Compound	Space group	Functional	Result
Cs3KCd2F9	P-3m1	DFT-r2SCAN	mean atoms-in-molecules (AIM) charge on Cs 0.92 e; mean atoms-in-molecules (AIM) charge on K 0.88 e; mean atoms-in-molecules (AIM) charge on Cd 1.57 e; mean atoms-in-molecules (AIM) charge on F -0.75 e
Ba₂HoCu₃O₆	P4/mmm, tetragonal	r2SCAN+U	mean atoms-in-molecules (AIM) charge on Ba 1.53 e; mean atoms-in-molecules (AIM) charge on Ho 2.20 e; mean atoms-in-molecules (AIM) charge on Cu 0.86 e; mean atoms-in-molecules (AIM) charge on O -1.31 e
MgNi₃As₂	C2/m, monoclinic	DFT-r2SCAN	mean atoms-in-molecules (AIM) charge on Mg 1.66 e; mean atoms-in-molecules (AIM) charge on Ni -0.08 e; mean atoms-in-molecules (AIM) charge on As -0.71 e
Mg₂Pt₃Al₂	R3̄m, rhombohedral	DFT-r2SCAN	mean atoms-in-molecules (AIM) charge on Mg 1.59 e; mean atoms-in-molecules (AIM) charge on Pt -2.43 e; mean atoms-in-molecules (AIM) charge on Al 2.06 e
WMnCo2	P4/mmm	DFT-r2SCAN	mean atoms-in-molecules (AIM) charge on W 0.30 e; mean atoms-in-molecules (AIM) charge on Mn 0.57 e; mean atoms-in-molecules (AIM) charge on Co -0.44 e
Sc2Ni3Ru	R-3m	DFT-r2SCAN	mean atoms-in-molecules (AIM) charge on Sc 1.51 e; mean atoms-in-molecules (AIM) charge on Ni -0.62 e; mean atoms-in-molecules (AIM) charge on Ru -1.16 e
Pd5AgP2	Immm	DFT-r2SCAN	mean atoms-in-molecules (AIM) charge on Pd -0.04 e; mean atoms-in-molecules (AIM) charge on Ag 0.08 e; mean atoms-in-molecules (AIM) charge on P 0.07 e
HfAgGa	P6̄m2, hexagonal	DFT-r2SCAN	mean atoms-in-molecules (AIM) charge on Hf 1.35 e; mean atoms-in-molecules (AIM) charge on Ag -0.86 e; mean atoms-in-molecules (AIM) charge on Ga -0.50 e
WNi14Al	P4/mmm	DFT-r2SCAN	mean atoms-in-molecules (AIM) charge on W 0.81 e; mean atoms-in-molecules (AIM) charge on Ni -0.21 e; mean atoms-in-molecules (AIM) charge on Al 2.10 e
LiThAlSi₂	I4̄m2, tetragonal	DFT-r2SCAN	mean atoms-in-molecules (AIM) charge on Li 0.84 e; mean atoms-in-molecules (AIM) charge on Th 1.58 e; mean atoms-in-molecules (AIM) charge on Al 1.39 e; mean atoms-in-molecules (AIM) charge on Si -1.90 e
Y₃Mg₃IrCuGa	P6̄, hexagonal	DFT-r2SCAN	mean atoms-in-molecules (AIM) charge on Y 1.54 e; mean atoms-in-molecules (AIM) charge on Mg 1.33 e; mean atoms-in-molecules (AIM) charge on Ir -3.28 e; mean atoms-in-molecules (AIM) charge on Cu -2.99 e; mean atoms-in-molecules (AIM) charge on Ga -2.34 e
NaYb(CO₃)F₂	Pnma, orthorhombic	DFT-r2SCAN	mean atoms-in-molecules (AIM) charge on Na 0.91 e; mean atoms-in-molecules (AIM) charge on Yb 2.30 e; mean atoms-in-molecules (AIM) charge on C 2.39 e; mean atoms-in-molecules (AIM) charge on O -1.32 e; mean atoms-in-molecules (AIM) charge on F -0.82 e
Ti4HgCdN2	P-6m2	DFT-r2SCAN	mean atoms-in-molecules (AIM) charge on Ti 1.45 e; mean atoms-in-molecules (AIM) charge on Hg -1.02 e; mean atoms-in-molecules (AIM) charge on Cd -0.81 e; mean atoms-in-molecules (AIM) charge on N -1.97 e
K4NiBr6	R-3c	r2SCAN+U+rVV10	mean atoms-in-molecules (AIM) charge on K 0.84 e; mean atoms-in-molecules (AIM) charge on Ni 1.04 e; mean atoms-in-molecules (AIM) charge on Br -0.74 e
B2 HoCd	-	DFT-r2SCAN	mean atoms-in-molecules (AIM) charge on Ho 1.39 e; mean atoms-in-molecules (AIM) charge on Cd -1.39 e
Mg₄NbPd₅	P4/mmm, tetragonal	DFT-r2SCAN	mean atoms-in-molecules (AIM) charge on Mg 1.57 e; mean atoms-in-molecules (AIM) charge on Nb 1.03 e; mean atoms-in-molecules (AIM) charge on Pd -1.47 e
Y3TiGa12	P4/mmm	DFT-r2SCAN	mean atoms-in-molecules (AIM) charge on Y 1.47 e; mean atoms-in-molecules (AIM) charge on Ti 1.18 e; mean atoms-in-molecules (AIM) charge on Ga -0.47 e
Na₂CoU₂(C₂O₄)₆·4H₂O	P1̄, triclinic	r2SCAN+U	mean atoms-in-molecules (AIM) charge on Na 0.91 e; mean atoms-in-molecules (AIM) charge on Co 1.49 e; mean atoms-in-molecules (AIM) charge on U 2.81 e; mean atoms-in-molecules (AIM) charge on H 0.64 e; mean atoms-in-molecules (AIM) charge on C 1.76 e; mean atoms-in-molecules (AIM) charge on O -1.25 e
LaCo₄Al	Cmmm, orthorhombic	DFT-r2SCAN	mean atoms-in-molecules (AIM) charge on La 1.35 e; mean atoms-in-molecules (AIM) charge on Co -0.52 e; mean atoms-in-molecules (AIM) charge on Al 0.72 e
Ba₂Zn₃In₄Ge	P4̄m2, tetragonal	DFT-r2SCAN	mean atoms-in-molecules (AIM) charge on Ba 1.24 e; mean atoms-in-molecules (AIM) charge on Zn -0.32 e; mean atoms-in-molecules (AIM) charge on In -0.21 e; mean atoms-in-molecules (AIM) charge on Ge -0.67 e
Na₅SrCl₇	Cmcm, orthorhombic	DFT-r2SCAN	mean atoms-in-molecules (AIM) charge on Na 0.88 e; mean atoms-in-molecules (AIM) charge on Sr 1.64 e; mean atoms-in-molecules (AIM) charge on Cl -0.86 e
PtGa	Pnma, orthorhombic	DFT-r2SCAN	mean atoms-in-molecules (AIM) charge on Pt -0.82 e; mean atoms-in-molecules (AIM) charge on Ga 0.82 e
Co₃Ni	Pmmn, orthorhombic	DFT-r2SCAN	mean atoms-in-molecules (AIM) charge on Co 0.07 e; mean atoms-in-molecules (AIM) charge on Ni -0.20 e
BiHg₄S₂Cl₅	P2₁, monoclinic	r2SCAN+rVV10	mean atoms-in-molecules (AIM) charge on Bi 1.76 e; mean atoms-in-molecules (AIM) charge on Hg 0.56 e; mean atoms-in-molecules (AIM) charge on S -0.40 e; mean atoms-in-molecules (AIM) charge on Cl -0.64 e